Simulation summary

Task: estimate the G₀W₀@HSE06 with spin-orbit coupling result for YAsS in P4/nmm.
Answer: margin of the class by G0W0 1.40 eV

Task: estimate the G0W0's levels and their symmetry (from r2SCAN, with HSE06's spin-orbit coupling) result for LiRh2Bi in Fm-3m (start: r²SCAN).
Answer: margin of the class by G0W0 1.44 eV

Q: What does G₀W₀@HSE06 with spin-orbit coupling give for BiGeTe3 in R-3 (start: HSE06)?
A: The margin of the class by G0W0 is 0.46 eV and the inversion energy by G0W0 (negative if inverted) is 0.46 eV.

Q: What does G0W0's levels and their symmetry (from r2SCAN, with HSE06's spin-orbit coupling) give for zirconium diarsenide in Pnma (start: r²SCAN)?
A: The margin of the class by G0W0 is 0.20 eV.

Q: What does G₀W₀@HSE06 with spin-orbit coupling give for pilsenite (Bi4Te3) in R-3m?
A: The margin of the class by G0W0 is 0.01 eV.

Task: estimate the G0W0's levels and their symmetry (from r2SCAN, with HSE06's spin-orbit coupling) result for rock-salt PbTe in Fm-3m (start: r²SCAN).
Answer: margin of the class by G0W0 0.31 eV and inversion energy by G0W0 (negative if inverted) 0.31 eV

Q: What does G₀W₀@HSE06 with spin-orbit coupling give for TiZn2Sn in P4/mmm?
A: The margin of the class by G0W0 is 1.84 eV.